Simulation summary

CHGNet 0.3.0 (machine-learned potential) gives Al2GaP2As (#156) (+2.25% biaxial (0001) strain at constant perpendicular cell length) an energy relative to the unstrained cell of 9.525 meV/atom and a mean in-plane stress, positive in tension of 3.068 GPa. BEEF-vdW predicts that BaPdAu2 (R-3m) has a formation energy of -0.56 eV/atom. PET-MAD-S 1.6 (machine-learned potential) gives PbGe3Si (#44) (+3% uniaxial deformation along [010], cell otherwise fixed) (remark: without LO-TO splitting) a highest zone-center phonon frequency of 423 cm-1. vdW-DF2 predicts that Cu2TeI3Br3 (P1) has a volume of 36.3 Å³/atom. PET-OMat-S (machine-learned potential) gives Ta2ZrC (#65) (biaxially strained by +1% in the (001) plane) a lowest optical phonon at the zone centre (negative if imaginary) of 123.1 cm⁻¹. DFT-HSE06 gives Ni2GeSi (#31) a density of states within about 0.4 eV of the Fermi level of 0.204 states/eV per atom. optB88-vdW predicts that CuNiRhTa (#119) has a formation energy of -0.35 eV/atom. r2SCAN+SOC predicts that V7Ge (#200) has a volume of 13.3 Å³/atom.